First-principles data

crystal	space group	case	theory	highest power factor over relaxation time (300 K) [×10¹⁰ W/(m K² s)]	highest power factor over relaxation time (600 K) [×10¹⁰ W/(m K² s)]	highest power factor over relaxation time (900 K) [×10¹⁰ W/(m K² s)]
hexagonal MgK6O4	P6_3mc, No. 186	mobile holes (h⁺)	HSE06 + SOC	5.5	7.2	7.6
triclinic Rb4H4Te2O10·10H2O	P-1, No. 2	free carriers (electrons)	r²SCAN + SOC	3.5	8.3	12
tetragonal YBiAs2O8	I-4m2, No. 119	mobile holes (h⁺)	HSE06 + SOC	15	31	44
rhombohedral Al2CaAs2O7	R32, No. 155	free carriers (electrons)	HSE06 + SOC	15	28	36